Computed values

gold (Fm-3m), Si_Au at the (111) intrinsic stacking fault, bulk site taken as the zero of energy | RPBE on rescaled r2SCAN geometries (VASP) (remark: not checked against measurements; a lower structure may be missing) | E_site at d = 1.2 Å from the fault center (hexagonal layer) -0.034 eV | relative energy of the site with local cubic stacking at a distance of 3.6 Å from the middle of the fault -0.017 eV
peroxide O-O bond arising from self-trapping of holes (net charge +2) in amorphous In-Ga-Zn-O with [In]:[Ga]:[Zn] = 3:2:1, charge +2, as a peroxide ion, with O bonded to Zn at 2.04 Å, In at 2.23 Å, and O bonded to Ga at 1.92 Å, Zn at 2.07 Å, Zn at 2.44 Å | DFT-r2SCAN (remark: a learned potential made the glass) | bond distance R_O–O 1.483 angstrom | wavenumber of the highest harmonic normal mode of the defect in a frozen host 877 cm⁻¹ | average net Bader charge on that O -0.71 e